DFT results

compound	space group	system	theory	remark	result	lab value
monoclinic ordered Hf0.5Zr0.5O2	P21/m, #11	under biaxial strain of -1% in the (010) plane	DFT-PBE	-	longest center-to-vertex distance in the Hf coordination polyhedron 2.075 angstrom; strain along the (010) plane normal 0.797 %	-
tetragonal Be2LiGe2	P4/nmm, #129	-	DFT-PBE	-	mean atomic volume 14.6 A^3/atom	-
trigonal AlGaB2N4	P3m1, #156	-	DFT-PBEsol	-	lowest q = 0 optical phonon frequency ν_opt (minus sign if imaginary) 133.8 cm-1; ε_∞ (isotropic average) 5.192; directionally averaged long-wavelength refractive index 2.279; birefringence (n_e − n_o) 0.042	-
rock-salt SnSe	-	-	DFT-PBEsol	-	v_L (polycrystal) 4.050 km/s; transverse elastic wave velocity in the polycrystal 2.315 km/s; elastic Debye temperature θ_D 255.1 K	SnSe (Pnma): longitudinal speed of sound = 2730 m/s (ultrasonic pulse echo), transverse speed of sound = 1250 m/s (ultrasonic pulse echo); SnSe (orthorhombic distorted rock salt, Pnma): Debye temperature = 188 K (300 K)
chalcopyrite MgGeP2	-	-	DFT-PBE	-	hole eff. mass (directional harmonic avg.) 0.279 m0	-
orthorhombic Co2SrGe2O7	Pmn21, #31	-	DFT-r2SCAN	-	net spin moment 0.00 μ_B/atom	-
Ga5SbSe9	-	2D sheet	DFT-PBEsol	doubtful	electron affinity 4.61 eV	-
Y2GeSiO7	Cm	-	HSEsol	-	computed E_g 6.20 eV	-